Computed values

formula & case & method & remark & result \\
\hline
amorphous Si3N4 with 4.3 NH2 and 4.3 NH per nm², carrying the product of N-H* + CoCp2 → N-Co(C5H5)* + CpH & reaction Co(C5H5)* + H2 → CoH(C5H5)* + H* (with that H on an atom that held the fragment), 1.16 nm² surface unit cell, gas-phase pressure of 10 Pa & transition-state theory on ωB97M-V//r2SCAN+rVV10 & not checked against measurements; a bond of the adsorbed molecule is much longer than in the gas; includes a rearrangement of the surface; its edge-sharing tetrahedra may be unusually reactive; one patch of a glass that a learned potential made; the precursor's own reaction is doubtful; the product can fall back, so it assumes a further step that takes 1 s; the reference surface relaxed to a lower form; the slab has a lower form & log10 of the net rate per site in s⁻¹, ignoring competing reactions (150 °C) -3.9; log10 of the net rate per site in s⁻¹, ignoring competing reactions (250 °C) -5.1; log10 of the net rate per site in s⁻¹, ignoring competing reactions (350 °C) -6.0; log10 of the net rate per site in s⁻¹, ignoring competing reactions (450 °C) -6.6 \\
amorphous HfO2 with 6.7×10¹⁴ OH/cm² & reaction O-H* + Hf(NMe2)4 → O-Hf(NMe2)3* + HNMe2 (Hf(NMe2)4 = tetrakis(dimethylamido)hafnium) at a full inhibitor layer of FC6H4NH2 (bound by FC6H4NH2 + OH* → C6H5NF* + H2O; 3.3 per nm²), 1.19 nm² surface unit cell, gas-phase pressure of 10 Pa & transition-state theory on HSE06-D3(BJ)//r2SCAN+rVV10 & not checked against measurements; a surface atom is drawn up, over an unknown barrier; from a constrained structure, not a true saddle; one patch of a glass that a learned potential made; the inhibitors move aside, over an unknown barrier; with estimated vibrations & log10 of the net rate per site in s⁻¹, ignoring competing reactions (150 °C) -10.6; log10 of the net rate per site in s⁻¹, ignoring competing reactions (250 °C) -9.6; log10 of the net rate per site in s⁻¹, ignoring competing reactions (350 °C) -8.9 \\
hydroxylated monoclinic ZrO2(-111), with 4.5 bridging OH per nm², carrying the product of Ru(C6H6)(chd) → Ru(C6H6)* + chd & reaction Ru(C6H6)* + H2 → RuH(C6H6·H)*, 1.33 nm² surface unit cell, gas-phase pressure of 10 Pa & transition-state theory on ωB97M-V//r2SCAN+rVV10 & not checked against measurements; a lower path may exist; the path runs on past a lower product; the product can fall back, so it assumes a further step that takes 1 s; with estimated vibrations & log10 of the net rate per site in s⁻¹, ignoring competing reactions (150 °C) -9.4; log10 of the net rate per site in s⁻¹, ignoring competing reactions (250 °C) -9.8; log10 of the net rate per site in s⁻¹, ignoring competing reactions (350 °C) -10.0; log10 of the net rate per site in s⁻¹, ignoring competing reactions (450 °C) -10.2 \\
clean Ru(0001) surface & reaction Ru(tmm)(CO)3 → C7H5O3Ru* + H* (by C-H scission; Ru(tmm)(CO)3 = tricarbonyl(trimethylenemethane)ruthenium) at a full inhibitor layer of butylphosphonic acid (bound by BuPO3H2 → PC4H10O3* + ½ H2; 5.7 per nm²), less one molecule per cell,, 1.57 nm² surface unit cell, gas-phase pressure of 10 Pa & transition-state theory on r2SCAN+rVV10 & not checked against measurements; assumes that the H is carried off; the reference layer relaxed to a lower form; the top may be a constrained point on the way into the layer; with estimated vibrations & log10 of the net rate per site in s⁻¹, ignoring competing reactions (150 °C) -18.5; log10 of the net rate per site in s⁻¹, ignoring competing reactions (250 °C) -15.2; log10 of the net rate per site in s⁻¹, ignoring competing reactions (350 °C) -12.9 \\
hydroxylated hexagonal La2O3(0001) (10.0 OH/nm²) & reaction HfCl4 → HfCl3* + Cl* at a full inhibitor layer of butanethiol (bound by BuSH + OH* → C4H9S* + H2O; 5.8 per nm²), less one molecule per cell,, 1.20 nm² surface unit cell, gas-phase pressure of 10 Pa & transition-state theory on r2SCAN+rVV10 & not checked against measurements; from a constrained structure, not a true saddle; other bonds change too; the inhibitors move aside, over an unknown barrier; the product can fall back, so it assumes a further step that takes 1 s; the slab has a lower form; the surface has many forms, and lower ones may exist; the top may be a constrained point on the way into the layer; with estimated vibrations & log10 of the net rate per site in s⁻¹, ignoring competing reactions (150 °C) -1.1; log10 of the net rate per site in s⁻¹, ignoring competing reactions (250 °C) -1.5; log10 of the net rate per site in s⁻¹, ignoring competing reactions (350 °C) -3.0 \\
hydroxylated w-ZnO(0001) with 5.6 bridging OH nm⁻² & reaction O-H* + Hf(NMe2)4 → O-Hf(NMe2)3* + HNMe2 (Hf(NMe2)4 = tetrakis(dimethylamido)hafnium) at a full inhibitor layer of aniline (bound by aniline + OH* → C6H6N* + H2O; 4.9 per nm²), less one molecule per cell,, 1.44 nm² surface unit cell, gas-phase pressure of 10 Pa & transition-state theory on optB88-vdW//r2SCAN+rVV10 & not checked against measurements; from a constrained structure, not a true saddle; its electronic state is in doubt; the final products' energy is unknown; the polar slab has an unscreened field; with estimated vibrations & log10 of the net rate per site in s⁻¹, ignoring competing reactions (150 °C) -43.1; log10 of the net rate per site in s⁻¹, ignoring competing reactions (250 °C) -36.3; log10 of the net rate per site in s⁻¹, ignoring competing reactions (350 °C) -31.7 \\
Si(100)-(2×1), with one H on each dimer atom, carrying the product of MoOCl4 → MoOCl3* + Cl* (opening one of the surface's Si-Si bonds) & reaction MoCl3(μ-O)* + H2 → MoHCl2(μ-O)* + HCl, 1.18 nm² surface unit cell, gas-phase pressure of 10 Pa & transition-state theory on rev-vdW-DF2//r2SCAN+rVV10 & not checked against measurements; a lower path may exist; other bonds change too; the precursor's own reaction is doubtful & log10 of the net rate per site in s⁻¹, ignoring competing reactions (150 °C) -9.0; log10 of the net rate per site in s⁻¹, ignoring competing reactions (250 °C) -6.8; log10 of the net rate per site in s⁻¹, ignoring competing reactions (350 °C) -5.4; log10 of the net rate per site in s⁻¹, ignoring competing reactions (450 °C) -4.3 \\
GaN(0001) with θ(OH) = 0.75 and θ(H2O) = 0.25 per top-layer Ga atom & reaction O-H* + MoO2Cl2 → O-MoOCl2(OH)*, 1.05 nm² surface unit cell, gas-phase pressure of 10 Pa & transition-state theory on rev-vdW-DF2//r2SCAN+rVV10 & this method missed its lab check on sticking probabilities; includes a rearrangement of the surface; other bonds change too; the polar slab has an unscreened field; the product can fall back, so it assumes a further step that takes 1 s; the slab has a lower form; with estimated vibrations & log10 of the net rate per site in s⁻¹, ignoring competing reactions (150 °C) -7.1; log10 of the net rate per site in s⁻¹, ignoring competing reactions (250 °C) -8.8; log10 of the net rate per site in s⁻¹, ignoring competing reactions (350 °C) -10.0; log10 of the net rate per site in s⁻¹, ignoring competing reactions (450 °C) -10.8 \\
methylated a-SiO2 representing SiOCH, with surface densities of 2.8 nm⁻² for Si-CH3 and 1.4 nm⁻² for OH & reaction O-H* + Cu(dmap)2 → O-Cu(dmap)* + Hdmap (Cu(dmap)2 = bis(1-dimethylamino-2-propoxo)copper) at a full inhibitor layer of (dimethylamino)trimethylsilane (bound by SiMe3(NMe2) + H* → SiC3H9* + C2H7N; 0.7 per nm²), 1.45 nm² surface unit cell, gas-phase pressure of 10 Pa & transition-state theory on optB88-vdW//r2SCAN+rVV10 & not checked against measurements; one patch of a glass that a learned potential made; the slab may have a lower form; with estimated vibrations & log10 of the net rate per site in s⁻¹, ignoring competing reactions (150 °C) -0.7; log10 of the net rate per site in s⁻¹, ignoring competing reactions (250 °C) 0.2; log10 of the net rate per site in s⁻¹, ignoring competing reactions (350 °C) 0.8 \\
amorphous MoO3 with 4.1 OH per nm² (a model of molybdenum's native oxide) & reaction [C2H5O]* + MoO2Cl2 → Cl* + [C2H5O]MoO2Cl at a full inhibitor layer of ethanol (bound by EtOH + OH* → C2H5O* + H2O; 3.4 per nm²), 1.46 nm² cell, gas at 10 Pa & transition-state theory on r2SCAN+rVV10 & not checked against measurements; a structure isn't fully relaxed; from a constrained structure, not a true saddle; one patch of a glass that a learned potential made; with estimated vibrations & log10 of the net rate per site in s⁻¹, ignoring competing reactions (250 °C) 2.6; log10 of the net rate per site in s⁻¹, ignoring competing reactions (400 °C) 1.8; log10 of the net rate per site in s⁻¹, ignoring competing reactions (550 °C) 1.3 \\
amorphous Si2N2O (1.7 NH2/nm², 3.4 OH/nm², 3.4 NH/nm²) & reaction N-H* + Ru(dmbd)(CO)3 → N-Ru(CO)3(dmbd·H)* (Ru(dmbd)(CO)3 = tricarbonyl(2,3-dimethylbutadiene)ruthenium), 1.18 nm² surface unit cell, gas-phase pressure of 10 Pa & transition-state theory on HSE06-D3(BJ)//r2SCAN+rVV10 & r2SCAN+rVV10 missed its lab check on sticking probabilities; a lower path may exist; its edge-sharing tetrahedra may be unusually reactive; one patch of a glass that a learned potential made; the product can fall back, so it assumes a further step that takes 1 s; the slab has a lower form; with estimated vibrations & log10 of the net rate per site in s⁻¹, ignoring competing reactions (150 °C) -23.0; log10 of the net rate per site in s⁻¹, ignoring competing reactions (250 °C) -21.4; log10 of the net rate per site in s⁻¹, ignoring competing reactions (350 °C) -20.3; log10 of the net rate per site in s⁻¹, ignoring competing reactions (450 °C) -19.5 \\
bare Co(0001) & reaction [C3H9O3Si]* + Ru(tmm)(CO)3 → [C3H9O3Si]Ru(tmm)(CO)2* + CO (Ru(tmm)(CO)3 = tricarbonyl(trimethylenemethane)ruthenium) at a full inhibitor layer of trimethoxy(propyl)silane (bound by Si(nPr)(OMe)3 → SiC6H15O3* + ½ H2; 1.4 per nm²), 1.47 nm² cell, gas at 10 Pa & transition-state theory on rev-vdW-DF2//r2SCAN+rVV10 & not checked against measurements; an upper limit; from a constrained structure, not a true saddle; the final products' energy is unknown; the true top may be higher; with estimated vibrations & log10 of the net rate per site in s⁻¹, ignoring competing reactions (150 °C) -24.2; log10 of the net rate per site in s⁻¹, ignoring competing reactions (250 °C) -19.9; log10 of the net rate per site in s⁻¹, ignoring competing reactions (350 °C) -16.8 \\
clean Cu(111) surface & reaction Ru(tmm)(CO)3 → Ru(CO)3* + tmm* (Ru(tmm)(CO)3 = tricarbonyl(trimethylenemethane)ruthenium) at a full inhibitor layer of isopropanol (bound by iPrOH → C3H7O* + ½ H2; 3.4 per nm²), less one molecule per cell,, 1.48 nm² surface unit cell, gas-phase pressure of 10 Pa & transition-state theory on optB88-vdW//r2SCAN+rVV10 & not checked against measurements; from a constrained structure, not a true saddle; the inhibitors move aside, over an unknown barrier; the product can fall back, so it assumes a further step that takes 1 s; the top may be a constrained point on the way into the layer; with estimated vibrations & log10 of the net rate per site in s⁻¹, ignoring competing reactions (150 °C) -11.0; log10 of the net rate per site in s⁻¹, ignoring competing reactions (250 °C) -11.5; log10 of the net rate per site in s⁻¹, ignoring competing reactions (350 °C) -11.7 \\
clean NiAl(110) surface & reaction [C4H9S]* + MoCl5 → Cl* + [C4H9S]MoCl4 at a full inhibitor layer of butanethiol (bound by BuSH → C4H9S* + ½ H2; 6.5 per nm²), less one molecule per cell,, 0.92 nm² surface unit cell, gas-phase pressure of 10 Pa & transition-state theory on rev-vdW-DF2//r2SCAN+rVV10 & not checked against measurements; a lower path may exist; each molecule is taken to wait as the bound ion; from a constrained structure, not a true saddle; the adsorbed precursor is ionized, so this holds only at about one per cell; the reference layer relaxed to a lower form; the top may be a constrained point on the way into the layer; with estimated vibrations & log10 of the net rate per site in s⁻¹, ignoring competing reactions (250 °C) -7.3; log10 of the net rate per site in s⁻¹, ignoring competing reactions (400 °C) -5.9; log10 of the net rate per site in s⁻¹, ignoring competing reactions (550 °C) -4.9 \\
clean W(110) surface & reaction Zr(NMe2)4 → Zr(NMe2)3* + NMe2* (Zr(NMe2)4 = tetrakis(dimethylamido)zirconium) at a full inhibitor layer of aniline (bound by aniline → C6H6N* + ½ H2; 2.7 per nm²), 1.48 nm² surface unit cell, gas-phase pressure of 10 Pa & transition-state theory on rev-vdW-DF2//r2SCAN+rVV10 & not checked against measurements; an unconfirmed saddle; the product can fall back, so it assumes a further step that takes 1 s; with estimated vibrations & log10 of the net rate per site in s⁻¹, ignoring competing reactions (150 °C) -22.4; log10 of the net rate per site in s⁻¹, ignoring competing reactions (250 °C) -19.4; log10 of the net rate per site in s⁻¹, ignoring competing reactions (350 °C) -18.4 \\
amorphous Al2O3 with 7.2×10¹⁴ OH/cm² & reaction O-H* + InMe3 → O-InMe2* + CH4 (InMe3 = trimethylindium) at a full inhibitor layer of (dimethylamino)trimethylsilane (bound by SiMe3(NMe2) + H* → SiC3H9* + C2H7N; 2.7 per nm²), 1.11 nm² surface unit cell, gas-phase pressure of 10 Pa & transition-state theory on HSE06-D3(BJ)//r2SCAN+rVV10 & not checked against measurements; from a constrained structure, not a true saddle; one patch of a glass that a learned potential made; the separated products may be too high; the slab has a lower form; with estimated vibrations & log10 of the net rate per site in s⁻¹, ignoring competing reactions (150 °C) -5.4; log10 of the net rate per site in s⁻¹, ignoring competing reactions (250 °C) -4.6; log10 of the net rate per site in s⁻¹, ignoring competing reactions (350 °C) -4.0 \\
TiN(111) fully covered by F atoms sitting where the next N layer would be & reaction F* + MoO2Cl2 → MoO2FCl2* (bound by one of its O in the place of that F), 0.93 nm² surface unit cell, gas-phase pressure of 10 Pa & transition-state theory on optB88-vdW//r2SCAN+rVV10 & r2SCAN+rVV10 missed its lab check on sticking probabilities; a higher saddle may lie on the way; includes a rearrangement of the surface; other bonds change too; the product can fall back, so it assumes a further step that takes 1 s; the saddle may be that of another motion & log10 of the net rate per site in s⁻¹, ignoring competing reactions (150 °C) 0.1; log10 of the net rate per site in s⁻¹, ignoring competing reactions (250 °C) -2.4; log10 of the net rate per site in s⁻¹, ignoring competing reactions (350 °C) -4.1; log10 of the net rate per site in s⁻¹, ignoring competing reactions (450 °C) -5.3 \\
amorphous WO3 with an OH density of 4.1 nm⁻², as a model of native W oxide & reaction C5H13O3Si* + H* → C5H14O3Si at a full inhibitor layer of trimethoxy(propyl)silane (bound by Si(nPr)(OMe)3 + H* → SiC5H13O2* + CH4O; 2.0 per nm²), surface cell area 1.46 nm² & transition-state theory on rev-vdW-DF2//r2SCAN+rVV10 & r2SCAN+rVV10 missed its lab check on layers' densities and losses; one patch of a glass that a learned potential made; other bonds change too; the reference surface relaxed to a lower form & log10 of the net rate per site in s⁻¹, ignoring competing reactions (150 °C) -7.6; log10 of the net rate per site in s⁻¹, ignoring competing reactions (250 °C) -3.7; log10 of the net rate per site in s⁻¹, ignoring competing reactions (350 °C) -1.1; log10 of the net rate per site in s⁻¹, ignoring competing reactions (450 °C) 0.8 \\
bare WC(0001), W-terminated & reaction MoO2Cl2 → MoO2Cl* + Cl* at a full inhibitor layer of (dimethylamino)trimethylsilane (bound by SiMe3(NMe2) → SiC4H12N* + CH3*; 1.1 per nm²), 0.88 nm² surface unit cell, gas-phase pressure of 10 Pa & transition-state theory on optB88-vdW//r2SCAN+rVV10 & not checked against measurements; an upper limit; with estimated vibrations & log10 of the net rate per site in s⁻¹, ignoring competing reactions (250 °C) 4.2; log10 of the net rate per site in s⁻¹, ignoring competing reactions (400 °C) 4.2; log10 of the net rate per site in s⁻¹, ignoring competing reactions (550 °C) 4.1 \\
hydrogen-passivated Si0.5Ge0.5(100)-(2×1) surface with a single H on every dimer atom & reaction Si-H* + MoCl5 → Si-Cl* + MoHCl4, 1.22 nm² surface unit cell, gas-phase pressure of 10 Pa & transition-state theory on HSE06-D3(BJ)//r2SCAN+rVV10 & r2SCAN+rVV10 missed its lab check on sticking probabilities; one random arrangement of the alloy; the saddle may be that of another motion; with estimated vibrations & log10 of the net rate per site in s⁻¹, ignoring competing reactions (150 °C) 3.8; log10 of the net rate per site in s⁻¹, ignoring competing reactions (250 °C) 3.2; log10 of the net rate per site in s⁻¹, ignoring competing reactions (350 °C) 2.6; log10 of the net rate per site in s⁻¹, ignoring competing reactions (450 °C) 2.2 \\
clean C54-TiSi2(001) & reaction Hf(NMe2)4 → C8H23HfN4* + H* (by C-H scission; Hf(NMe2)4 = tetrakis(dimethylamido)hafnium), 1.57 nm² surface unit cell, gas-phase pressure of 10 Pa & transition-state theory on rev-vdW-DF2//r2SCAN+rVV10 & this method missed its lab check on sticking probabilities; assumes that the H is carried off; the slab has a lower form & log10 of the net rate per site in s⁻¹, ignoring competing reactions (150 °C) 3.3 \\